Simulation summary

1. TiNb2Ga3 (Cmmm), on the lattice of TiV2Ga3: DFT-r2SCAN mean distance to the closest neighbouring atom 2.656 angstrom, mean Nb-site bond distance (CN = 12) 2.729 angstrom
2. wolframite InTaO4, [100], [010] shear strain component = +1.5%: DFT-r2SCAN mean distance to the closest neighbouring atom 1.965 angstrom, shortest Ta nearest-neighbour distance 1.893 angstrom, longest Ta bond length in the first coordination shell 2.146 angstrom
3. ZrTiGeSi3 (C2), +3.6% uniaxial strain along [001], other dimensions held: DFT-r2SCAN mean distance to the closest neighbouring atom 2.667 angstrom, shortest Ge nearest-neighbour distance 2.634 angstrom, longest Ge bond length in the first coordination shell 3.442 angstrom
4. simple cubic BaBiO3, under 6 GPa: DFT-PBEsol (remark: doubtful: the cells may differ in a second way, such as a distortion that only some of them made, so their differences needn't come from the stated change) mean distance to the closest neighbouring atom 2.323 angstrom, shortest Bi nearest-neighbour distance 2.142 angstrom, longest Bi bond length in the first coordination shell 2.155 angstrom
5. Re3FePdNi3 (P4mm), using the Co3FePdNi3 cell parameters: DFT-PBEsol mean distance to the closest neighbouring atom 2.462 angstrom, mean Re-site bond distance (CN = 12) 2.523 angstrom
6. Nb2MoIr3Co6 (Pmmm), +2.4% biaxial (001) strain at constant perpendicular cell length: DFT-PBEsol mean distance to the closest neighbouring atom 2.603 angstrom, shortest Nb nearest-neighbour distance 2.559 angstrom, longest Nb bond length in the first coordination shell 2.729 angstrom
7. CaCo2As2 (I4/mmm), using the YCo2As2 cell parameters: DFT-PBEsol mean distance to the closest neighbouring atom 2.444 angstrom, mean Ca-site bond distance (CN = 16) 3.116 angstrom
8. FePd3B4 (Pmm2), magnetic moments in a 120° spiral: DFT-PBEsol mean distance to the closest neighbouring atom 2.020 angstrom
9. BaGd2Se3 (C2/m), +1.6% biaxial strain in the (100) plane, other dimensions held: DFT-PBEsol mean distance to the closest neighbouring atom 2.969 angstrom, shortest Ba nearest-neighbour distance 3.216 angstrom, longest Ba bond length in the first coordination shell 3.239 angstrom
10. Zr3Ru2Cu (P4/mmm), using the Zr3Fe2Cu cell parameters: DFT-r2SCAN mean distance to the closest neighbouring atom 2.763 angstrom, mean Ru-site bond distance (CN = 8) 2.764 angstrom
11. PrSeCl (P4/nmm), on the lattice of PrTeCl: DFT-PBEsol mean distance to the closest neighbouring atom 3.051 angstrom, mean Se-site bond distance (CN = 13) 3.541 angstrom
12. BaCoSeSO8 (Cm), magnetic moments in a 120° spiral: DFT-PBEsol mean distance to the closest neighbouring atom 1.703 angstrom
13. CoNi4Ag3 (P4mm), +3% biaxial strain in the (100) plane, other dimensions held: DFT-PBEsol mean distance to the closest neighbouring atom 2.513 angstrom, shortest Ag nearest-neighbour distance 2.634 angstrom, longest Ag bond length in the first coordination shell 2.994 angstrom
14. Y2TiPd6 (P6/mmm), on the lattice of Y2TiCu6: DFT-PBEsol mean distance to the closest neighbouring atom 2.562 angstrom, mean Pd-site bond distance (CN = 11) 2.797 angstrom
15. CsVCl3 (P63/mmc), +1.5% biaxial (0001) strain at constant perpendicular cell length: DFT-r2SCAN (remark: doubtful: the run may have ended in a false, metastable or unconverged electronic or spin state) mean distance to the closest neighbouring atom 2.710 angstrom, shortest Cl nearest-neighbour distance 2.465 angstrom, longest Cl bond length in the first coordination shell 2.465 angstrom
16. HfZrTi2V2Ru2 (P-4m2), using the HfZrTi2Mn2Ru2 cell parameters: DFT-PBEsol mean distance to the closest neighbouring atom 2.672 angstrom, mean V-site bond distance (CN = 8) 2.678 angstrom